DFT results

Ag2Ta2Se5 in P21/m was studied in r2SCAN+rVV10, where its E$_{form}$ equals -0.64 eV per atom.
SrLa3Ni2O8 in Amm2 was studied in r2SCAN+U, where its E$_{form}$ equals -2.87 eV per atom.
triclinic Cu$_2$Zr$_2$O$_5$ in #2 was studied in DFT (r2SCAN), where its E$_{form}$ equals -2.60 eV per atom.
Within DFT (r2SCAN), triclinic Cu$_2$ZrO$_5$ in #2 is found to have an E$_{form}$ of -1.64 eV per atom.